Simulation summary

Crystal, Case, Method, Remark, "Surface excess energy per unit area relative to the parent crystal, averaged over both sides [J m⁻²]", E − E(bulk monoclinic P21/c) [meV per cation]
free-standing (001) slab of tetragonal (P42/nmc) Hf0.5Zr0.5O2 with 4 cation layers, "Miller indices for a 3.6 × 3.6 × 5.2 Å cell, alternating Hf and Zr planes, relaxed in-plane lattice, areas of the as-cut cell, unpassivated", HSE06 on r²SCAN+rVV10 geometries, "not checked against measurements; the film left that phase as it relaxed, and what it became depends on the search", 0.662, 389.3